Computed values

Q: What does scalar-relativistic Hartree-Fock give for an isolated system of one neutral lithium atom and one neutral gallium atom (state: lowest found, energy reference: free atoms) (remark: not checked against measurements)?
A: The V(r = 1.3 Å) is 7.510 eV, the V(r = 1.4 Å) is 5.468 eV, the V(r = 1.5 Å) is 3.975 eV, the V(r = 1.6 Å) is 2.877 eV, the V(r = 1.8 Å) is 1.495 eV and the V(r = 2 Å) is 0.591 eV.

Q: What does LDA give for m-phase HfO2 (P21/c) with a titanium content of 6.25% of all cations (film constrained in plane to the (111) net of the polar phase, biaxially strained by -2%, own lowest-energy orientation, alloy modeled by one Hf30Ti2O64 SQS) (remark: not checked against measurements; the monoclinic phase is strongly distorted)?
A: The theoretical bandgap energy (counting any defect levels) is 3.22 eV.

Task: estimate the PBEsol on HSE06 geometries result for an O vacancy in cassiterite (tin dioxide) (charge +1, spin 1/2, about C2v symmetry, nucleus: Sn with 6 O at 2.05 to 2.08 Å, 3.78 Å from the atom with the most spin, mean of 2 alike).
Answer: atomic spin population (Voronoi partitioning) 0.004 electrons

Q: What does RPBE on rescaled r2SCAN geometries give for interstitial H paired with interstitial N in cubic aluminum (Al) [Fm-3m, no. 225] (2.70 Å pair in a 108-site cell, first shells of 4 Al for H and 4 Al for N, 1 host atom common to both) (remark: not checked against measurements; takes r2SCAN's k-mesh correction, which is too large for this functional)?
A: The pair binding energy (positive when binding is favorable) is 0.100 eV.

Task: estimate the ωB97M-V/SMD//B3LYP-D4 result for the scission of the Si–Si bond in the Si native oxide model cluster SiH(OSiH3)2-SiH3 by aqueous HF2⁻ (with 3 extra explicit water molecules and 1 M etchant, via an associative route) (remark: this method missed its lab check).
Answer: ΔE_el(separated reactants → reactant complex) -31.4 kJ/mol, electronic energy of formation of the first intermediate (adduct) from the isolated reactants -39.3 kJ/mol, ΔE_el(separated reactants → IM2, bond broken and new group on the central atom) -17.4 kJ/mol, electronic energy of the third transition state (2 hydrogen transfers) with respect to the isolated reactants -6.3 kJ/mol and electronic energy change from the isolated reactants to the product complex -196.3 kJ/mol

Q: What does ωB97M-V/SMD//B3LYP-D4 give for the third transition state in the aqueous cleavage of the Si-N bond of Si(OPO(OH)2)(OH)2-NHSiH3 (a cluster model of nitride in phosphoric acid) by acid hydrolysis with H3O⁺ (3 further explicit waters, etchant at 1 mol/L, associative path; at this point: Si-N breaks)?
A: The WBI(Si–N_leaving) is 0.17, the net atomic charge of the silicon centre from intrinsic atomic orbitals is 1.93 e and the net atomic charge of the leaving N from IAO population analysis is -0.99 e.

Task: estimate the rev-vdW-DF2//r2SCAN+rVV10 result for the etch step *HfCl + HCl(g) → *HfCl-Cl + H (on 1 O) (HCl splitting its H-Cl bond; once the site has reacted with 1 HCl) on pristine monoclinic HfO2(-111) (periodic surface cell, 1.31 nm² in area) (remark: not checked against measurements; other bonds change too; the product isn't quite the equation's).
Answer: reaction energy from the separated reactants to the product -0.81 eV

Task: estimate the PBEsol on r2SCAN geometries result for the silicon recoil atom in cubic silicon (Si) [Fd-3m, no. 227] (E_PKA = 14.3 eV, one run, T = 0 K, 144 atoms, CN = 4 (Si), initial velocity along [-0.6 1 -0.49], 18° off the PKA→bonded neighbor vector, impact parameter b = 0.7 Å to Si 2.2 Å ahead) (remark: not checked against measurements).
Answer: trajectory maximum of E_pot − E_pot(perfect crystal) 9.98 eV

Task: estimate the LDA result for wurtzite Zn0.67Mg0.33O with 8.33% Sr on the cation sublattice (zero external stress, random alloy modelled by one Zn28Mg16Sr4O48 SQS, no domain walls) (remark: the same calculation in r2SCAN+rVV10 missed its lab check).
Answer: 33 component of the piezoelectric strain tensor d 19.7 pm/V, 31 component of the piezoelectric strain tensor d -8.7 pm/V, 15 component of the piezoelectric strain tensor d -13.6 pm/V and film piezoelectric modulus d33,f under substrate clamping, along c 9.23 pm/V

Task: estimate the PBEsol result for a substitutional vanadium atom in ruthenium (Ru) (remark: this method missed its lab check).
Answer: minimum principal component of the elastic dipole tensor (positive = expansive) -1.2 eV, second-largest principal component of the elastic dipole tensor (positive if the defect expands the lattice) -1.2 eV and P_1 (elastic dipole principal values ordered P_1 ≥ P_2 ≥ P_3, positive for dilatation of the crystal) -0.5 eV

Q: What does r2SCAN on HSE06 geometries give for a P dopant on a Si site next to a Si vacancy in 4H-silicon carbide [P6_3mc, no. 186] (4H host, one h and one k site of the Si sublattice, 0 charge state, spin-3/2, near-Cs symmetry) (remark: such values missed their lab check; not corrected for spin contamination; values under 150 MHz may be the supercell's)?
A: The spin-spin dipolar zero-field splitting parameter D is 582 MHz and the magnitude of the zero-field splitting parameter E (spin-spin contribution only) is 9 MHz.

Task: estimate the PBEsol (partly with r2SCAN force constants) + T-matrix and Boltzmann transport result for a Ta dopant on a B site in zincblende boron phosphide (neutral defect with 2 unpaired electrons, concentration 1 × 10²⁰ cm⁻³) (remark: the same calculation in r2SCAN missed its lab check; leaves out scattering by the defect's spin or reorientation; from a small supercell, whose images affect the defect strongly).
Answer: mode-averaged phonon scattering rate at 1.5 THz due solely to defect-induced mass disorder 1.6 ns⁻¹, mode-averaged phonon scattering rate at 2 THz due solely to defect-induced mass disorder 7.5 ns⁻¹, mode-averaged phonon scattering rate at 3 THz due solely to defect-induced mass disorder 200 ns⁻¹, mode-averaged phonon scattering rate at 4 THz due solely to defect-induced mass disorder 500 ns⁻¹, mode-averaged phonon scattering rate at 6 THz due solely to defect-induced mass disorder 67 ns⁻¹ and mode-averaged phonon scattering rate at 8 THz due solely to defect-induced mass disorder 66 ns⁻¹

Q: What does HSE06 give for a Mg dopant on a Si site in β-silicon nitride [P6_3/m, no. 176] (charge 0, spin 1, about Cs symmetry, nucleus: Mg with 4 N at 1.91 to 2.02 Å, part of the defect, 1.98 Å from the atom with the most spin) (remark: the sign means little, as η is near 1)?
A: The ²⁵Mg quadrupolar coupling constant C_Q is -11.1 MHz and the asymmetry parameter η is 0.94.

Task: estimate the PBEsol result for polar Pca2₁ HfO2 containing Ba on 3.12% of cation sites together with compensating O-site vacancies on 1.56% of O sites ((111)-oriented film at -1% epitaxial strain, biaxial, one Hf31BaO63 special quasirandom structure, uniform switching through the Pbcm phase, oxygen ions passing through the cation planes) (remark: not checked against measurements).
Answer: barrier height for polarization switching 151.2 meV per formula unit, relative energy of the reversed state (initial state = 0, dopants not redistributed) -2.3 meV per formula unit and P_s = ΔP/2 along the c axis 63.7 μC/cm²

Task: estimate the r2SCAN+rVV10 result for monoclinic (P21/c) Hf0.5Zr0.5O2 (clamped to the polar phase's (101) plane at +3% biaxial strain, in its own lowest orientation, one quasi-random Hf16Zr16O64 cell).
Answer: average transverse effective charge Z*_T of Hf 5.21 e, average transverse effective charge Z*_T of Zr 5.28 e and average transverse effective charge Z*_T of O -2.62 e

Task: estimate the r2SCAN+rVV10//rev-vdW-DF2 result for the reaction Ir(C2H4)2(acac)(g) + 47/4 O2(g) → Ir(s) + 9 CO2(g) + 15/2 H2O(g) (acac: acetylacetonate) (remark: this method missed its lab check, putting depositions too far uphill).
Answer: reaction energy (electronic) -49.08 eV, reaction Gibbs energy at 200 °C with all gaseous species at partial pressures of 1 bar -51.09 eV, reaction Gibbs energy at 300 °C with all gaseous species at partial pressures of 1 bar -51.56 eV and reaction Gibbs energy at 400 °C with all gaseous species at partial pressures of 1 bar -52.03 eV

Task: estimate the B2GP-PLYP-D3(BJ)//ωB97X-D3(BJ) result for gaseous MoCl3(PMe3) (name: trichloro(trimethylphosphine)molybdenum) (remark: not checked against measurements).
Answer: vertical electron detachment energy of the anion 2.91 eV

Task: estimate the r2SCAN on r2SCAN+rVV10 geometries result for an O atom (in C3H9O3Si; bonded to 2 O) of the adsorbed product of the step O-SiMe3* + O3 → O-SiMe2(OOOMe)* (earlier: SiMe3(NMe2) binds at O-H and loses NMe2 as HNMe2) on (101) face of alpha-cristobalite SiO2 carrying 4.9 hydroxyls per square nanometre as single silanols (at a coverage of 0.61/nm²) (remark: the product may have lower forms; less sure, as electrons probably drifted into a level that the hole pulls down).
Answer: Bader atomic charge q(O) in the core-hole final state, hole charge counted 0.01 e and increase in the adsorbate's Bader electron population with the core hole (an overestimate of the charge transfer) 0.09

Task: estimate the PBEsol result for atomic site-swapping disorder in cubic nickel monoaluminide (NiAl) [Pm-3m, no. 221] (degree of long-range order η = 0.00, 1 for perfect order, 0 for a random alloy) (remark: the lattice partly rebuilt itself on relaxing; a cell changed shape, which a film might not allow).
Answer: electronic density of states at the Fermi energy, N(E_F) 0.45 states/(eV atom) and excess energy per atom over the defect-free crystal 0.252 eV/atom

Q: What does ωB97X-D3(BJ) give for the addition reaction MoOF4 + N2H4 → Mo(NH2NH)(OH)F4 in the gas phase?
A: The Hirshfeld (stockholder) charge of molybdenum in the product is 0.97 e.

Q: What does PBEsol give for wurtzite ZnO with 50% Mg on the cation sublattice (stress-free, one Zn24Mg24O48 SQS, most favourable unconstrained ferroelectric reversal path identified in a cell of 48 f.u.) (remark: not checked against measurements; its saddle is one of uniform reversal)?
A: The barrier height for polarization switching is 35.3 meV per formula unit.

Q: What does RPBE//r2SCAN+rVV10 give for the reaction Hf(OCH3)3* + CH3OH(g) → Hf(OCH3)4* + H* (on O) at a top Hf atom (originally bonded to 6 O) on bare monoclinic HfO2(-111) (1.31 nm² cell) (remark: not checked against measurements; a state may be metastable)?
A: The energy of reaction for ligand uptake is 0.33 eV.

Task: estimate the RPBE//rev-vdW-DF2 result for monoclinic molybdenum pentafluoride (MoF5) [C2/m, no. 12] (remark: not checked against measurements; has imaginary modes; open d shells are described poorly without a U).
Answer: formation energy per atom -2.40 eV/atom
Experimentally, MoF5 (C2/m) has a formation enthalpy of -1387.4 kJ/mol (monoclinic, 298 K).

Q: What does harmonic free energies on r2SCAN+rVV10//rev-vdW-DF2 give for an adlayer of atomic F on Co/Si-terminated CoSi2(110) (1.21 nm² cell) (remark: not checked against measurements; rough, and ignores reactions; a lower bound, as no denser layer was counted)?
A: The steady coverage at thermodynamic equilibrium under 10 Pa F2 at 200 °C is 17.3 per nm², the steady coverage at thermodynamic equilibrium under 10 Pa F2 at 300 °C is 17.3 per nm² and the steady coverage at thermodynamic equilibrium under 10 Pa F2 at 400 °C is 17.3 per nm².

Task: estimate the a collision-limit estimate on ωB97M(2)//PBE0-D3(BJ) result for the gas-phase reaction B(OH)2 → B(OH) + OH (remark: not checked against measurements).
Answer: log10 of an upper bound on the high-pressure rate constant in s⁻¹ at 200 °C -27.4, log10 of an upper bound on the high-pressure rate constant in s⁻¹ at 300 °C -19.5 and log10 of an upper bound on the high-pressure rate constant in s⁻¹ at 400 °C -14.0

Task: estimate the PBEsol ΔSCF on r2SCAN+rVV10 geometries result for an N atom (in C6H15NSi; bonded to 2 C and Si, and to Ta of the surface) of reacted SiH3(NiPr2) (split into C6H16NSi (on N and Ta) and H (on Ta)) on structurally distorted (100)-oriented cubic TaN with a bare surface (at a coverage of 0.65/nm²) (remark: not checked against measurements; the thin slab distorts; the surface is metastable, as it has a lower form; the slab is probably too thin, so it may be 0.4 eV off; other products may be lower).
Answer: N 1s core-level shift with respect to gaseous SiH3(NiPr2) (its N bound to 2 C and Si) after addition of the adsorbate-free surface work function -1.14 eV

Task: estimate the RPBE result for a substitutional Ta atom next to a single vacancy in rhodium (Rh) (most stable configuration on the diffusion path) (remark: a rival form or path lies close; the same calculation in PBEsol missed its lab check).
Answer: relaxation volume -1.6 Å3

Task: estimate the rev-vdW-DF2 on r2SCAN+rVV10 geometries result for the reaction Al-O + CH3OH → Al-OCH3 + H-O of one molecule with one Al-O bond in amorphous phase of Al2O3 (one representative bond of length 1.91 Å between the attacked Al (bound to 5 O) and the departing O (bound to 4 Al, at 91°, 92° and 156° to the bond)) (remark: not checked against measurements; a learned potential made the glass; other bonds change too; the search is unsure in glasses with a metal; includes a lasting rearrangement of the glass).
Answer: energy of the unreacted molecule adjacent to the bond vs. the isolated molecule and guest-free glass 3.07 eV

Q: What does r2SCAN+rVV10 give for wurtzite ZnO with 8.33% Be on the cation sublattice ((0001) layer biaxially strained by +1%, one Zn44Be4O48 quasirandom cell, no configurational averaging)?
A: The cell volume per cation is 22.63 Å3, the c/a is 1.580, the mean internal coordinate u is 0.3846 and the average biaxial film stress σ_f (compressive negative) is 2.3 GPa.

Task: estimate the LDA result for wurtzite Al0.75Sc0.25N with 16.7% Ga on the cation sublattice ((0001) thin film under -3% biaxial strain, one quasirandom Al28Sc12Ga8N48 supercell, monodomain state) (remark: the same calculation in r2SCAN+rVV10 missed its lab check).
Answer: substrate-clamped piezoelectric constant d33,f in the out-of-plane direction 3.94 pm/V

Q: What does r2SCAN give for an O atom (bonded to 1 In and 3 Zn; 3.85 Å from the defect) at interstitial H (charge -1; as a hydroxyl; nearest metals Zn at 2.4 Å, Ga at 2.4 Å, Zn at 2.5 Å, In at 2.7 Å and In at 2.8 Å) in InGaZnO4 (amorphous) (remark: not checked against measurements; a learned potential made the glass; metals trap two of the electrons, and in HSE06 such forms are almost never as stable as charge +1; without the cell's charged background, about 0.2 eV higher per unit of positive charge; with the core hole its sign may differ)?
A: The initial-state ΔBE(O 1s) vs. the O mean in the defect-free film is 0.09 eV and the initial-state O 1s core-level binding energy shift relative to the same atom in the defect-free structure is 0.07 eV.

Q: What does r2SCAN on HSE06 geometries give for a Zn dopant on an In site in bixbyite indium oxide (charge +1, spin 1, on the In site with 6 O at a mean 2.19 Å, about C2 symmetry, nucleus: In with 6 O at 2.11 to 2.25 Å, 4.36 Å from the atom with the most spin, mean of 2 alike) (remark: a lower, rearranged state exists; the isotropic part lacks core polarization)?
A: The Fermi contact hyperfine parameter a of ¹¹⁵In is -18.6 MHz and the axial hyperfine parameter b for indium-115 (with A∥ = a + 2b) is 0.47 MHz.